First-principles data

crystal  symmetry  method  result
CaLaGaO4  Pnma  r2SCAN  electron density-of-states effective mass 0.49 m0; 300 K effective density of conduction-band states NC 8.5e+18 per cm³; E_CB2 − E_CB1 0.96 eV; effective mass of a hole (m*h) 4.2 m0; mdh* 6.4 m0; effective valence band density of states (300 K) 4e+20 per cm³
NaMgMn2O4  P-1  r²SCAN+U  cell volume per atom 10.4 Å³/atom
NbNiGe  Pnma  r2SCAN  single-crystal elastic constant C44 115 GPa; single-crystal elastic constant C55 58.8 GPa; single-crystal elastic constant C66 85.0 GPa
MgNi₁₂B₅  Immm  r2SCAN  electronic DOS at the Fermi energy 0.43 per eV per atom
RbGaMo2O8  P-3m1  r2SCAN  molybdenum 4d occupation number per atom 3.4; occupied Mo 4d band centre relative to the VBM -3.45 eV; oxygen 2p occupation number per atom 4.8; occupied O 2p band centre relative to the VBM -1.82 eV
HfPdPtCu  I-4m2  r2SCAN  5d-projected local density of states at the Fermi level per eV per hafnium atom 0.67; 4d-projected local density of states at the Fermi level per eV per palladium atom 0.093; 5d-projected local density of states at the Fermi level per eV per platinum atom 0.11; 3d-projected local density of states at the Fermi level per eV per copper atom 0.095
ThCr2Si2-type RbCo₂Se₂  -  r2SCAN  rubidium 4p occupation number per atom 6.0; occupied Rb 4p band centre relative to the VBM -12.39 eV; cobalt 3d occupation number per atom 7.7; occupied Co 3d band centre relative to the VBM -2.64 eV; selenium 4p occupation number per atom 4.9; occupied Se 4p band centre relative to the VBM -4.13 eV
CoPtGeAs  P3m1  r2SCAN  N(EF) with SOC 0.47 per eV per atom
SrFeCmHfO₆  F4̄3m  r²SCAN+U  total magnetic moment 0.00 μB per formula unit
VW₂Cr₃  P4/mmm  r2SCAN  local magnetic moment on V -0.99 μ_B; local magnetic moment on W -0.31 μ_B
Rb₂TiPoSe₂  C2/m  r²SCAN+rVV10  rubidium 4p occupation number per atom 6.0; occupied Rb 4p band centre relative to the VBM -10.78 eV; titanium 3d occupation number per atom 2.7; occupied Ti 3d band centre relative to the VBM -1.90 eV; polonium 6p occupation number per atom 4.8; occupied Po 6p band centre relative to the VBM -0.86 eV
Na₂AgNpSe₄  P2/m  r2SCAN  ρλ figure of merit along the worst transport axis 145 ×10⁻¹⁶ Ω m²; spin polarization of the current 69 %